Calculated properties

compound, space group, system, functional, remark, result
rhombohedral In5N4P, #160, at 10 GPa, r²SCAN, -, lowest ω_opt(Γ) (< 0 if imaginary) 28.43 1/cm
CaLuS2, P63/mmc, -, PBEsol, -, lowest ω_opt(Γ) (< 0 if imaginary) 57.46 1/cm; basal-plane ρe-ph at 300 K 24.18 μΩ-cm; c-axis electron-phonon resistivity at 300 K 22.14 μΩ-cm; dimensionless electron–phonon coupling λel-ph 0.317; electron mean free path λ (300 K) 7.968 nm
tetragonal MgPb4TeSe4, #87, on the lattice of Pb4CdTeSe4, r²SCAN, -, lowest ω_opt(Γ) (< 0 if imaginary) 19.30 1/cm
rhombohedral ordered Mg0.5Zn0.5O, #160, at 4 GPa, r²SCAN, -, lowest ω_opt(Γ) (< 0 if imaginary) 116.5 1/cm; average electronic part of the relative permittivity 3.451; zero-frequency electronic refractive index (directional average) 1.858
monoclinic Sn4PbMgSe6, #10, +2.4% shear strain between [001] and [010], PBEsol, -, lowest ω_opt(Γ) (< 0 if imaginary) 20.59 1/cm
tetragonal ordered Sn0.2Si0.8, #119, -, PET-OMat-S (machine-learned potential), -, lowest ω_opt(Γ) (< 0 if imaginary) 61.46 1/cm
orthorhombic K3FrBr4, #65, -, PBEsol, -, lowest ω_opt(Γ) (< 0 if imaginary) 30.79 1/cm; average electronic part of the relative permittivity 2.672; zero-frequency electronic refractive index (directional average) 1.635
W2NiAl3, R-3m, -3% uniaxial strain along [0001], r²SCAN, -, lowest ω_opt(Γ) (< 0 if imaginary) 122.4 1/cm
monoclinic Mg8SeSTe6, #6, -1% uniaxial strain along [010], PBEsol, -, lowest ω_opt(Γ) (< 0 if imaginary) 37.21 1/cm
SnTi2Te6, P-31m, -, r²SCAN+D3(BJ), -, lowest ω_opt(Γ) (< 0 if imaginary) 38.91 1/cm
CoNiB2, Pmn21, -, PET-OMat-S (machine-learned potential), -, lowest ω_opt(Γ) (< 0 if imaginary) 186.4 1/cm
tetragonal ZnCuPd2, #99, -, PET-MAD-S 1.6 (machine-learned potential), doubtful: it relaxed to a cell whose proportions differ from the given one's by over 8%, lowest ω_opt(Γ) (< 0 if imaginary) 124.4 1/cm
monoclinic ZnTeO4, #13, +2.4% biaxial strain in the (010) plane, MACE-MPA-0 (machine-learned potential), -, lowest ω_opt(Γ) (< 0 if imaginary) 88.24 1/cm
monoclinic SnCl2, #12, +1.2% biaxial strain in the (100) plane, r²SCAN+rVV10, -, lowest ω_opt(Γ) (< 0 if imaginary) -48.43 1/cm
trigonal MoW2GeC4, #156, on the lattice of W2MoSiC4, HSE06, -, lowest ω_opt(Γ) (< 0 if imaginary) 36.34 1/cm
B7N4P3, I-4m2, at 3 GPa, r²SCAN, -, lowest ω_opt(Γ) (< 0 if imaginary) 195.0 1/cm; direction-averaged lattice contribution to the thermal conductivity at 300 K 114.3 W m⁻¹ K⁻¹; phonon thermal conductivity κph in the plane normal to c at 300 K 138.6 W m⁻¹ K⁻¹; lattice thermal conductivity (κxx + κyy + κzz)/3 at 300 K with one isotope per element 124.7 W m⁻¹ K⁻¹